Simulation summary

beta-Si3N4, Si(i), charge +3, spin 1/2, about Cs symmetry, nucleus: N with 3 Si at 1.74 Å, 3.36 Å from the atom with the most spin by r2SCAN on HSE06 geometries → ¹⁴N NQCC -2.09 MHz, site spin magnetisation (Voronoi-cell integration) 0.040 electrons
wurtzite GaN (P63mc), Va(Ga)-Fe(Ga), charge -3, spin 5/2, about C1 symmetry, nucleus: N with 3 Ga at 1.91 to 1.94 Å and 1 Fe at 2.03 Å, 2.03 Å from the atom with the most spin by r2SCAN on HSE06 geometries → ¹⁴N NQCC -0.95 MHz, site spin magnetisation (Voronoi-cell integration) 0.143 electrons
sinoite (Si2N2O), H(i)-O(N), charge +1, spin 1/2, about C1 symmetry, nucleus: N with 3 Si at 1.72 to 1.73 Å, 2.52 Å from the atom with the most spin by r2SCAN on HSE06 geometries (remark: this charge is never the stable one) → ¹⁴N NQCC -2.08 MHz, site spin magnetisation (Voronoi-cell integration) 0.039 electrons
w-AlN, Ge(Al), charge 0, spin 1/2, about Cs symmetry, nucleus: N with 3 Al at 1.86 to 1.90 Å and 1 Ge at 1.99 Å, 1.99 Å from the atom with the most spin, mean of 2 alike by r2SCAN on HSE06 geometries (remark: this charge is never the stable one) → ¹⁴N NQCC 1.45 MHz, site spin magnetisation (Voronoi-cell integration) 0.154 electrons
h-BN (P63/mmc), H(i)-Va(N), at the measured lattice, charge -1, spin 1/2, about Cs symmetry, nucleus: N with 3 B at 1.45 to 1.58 Å, 1.58 Å from the atom with the most spin, mean of 2 alike by r2SCAN on HSE06 geometries → ¹⁴N NQCC 0.79 MHz, site spin magnetisation (Voronoi-cell integration) 0.003 electrons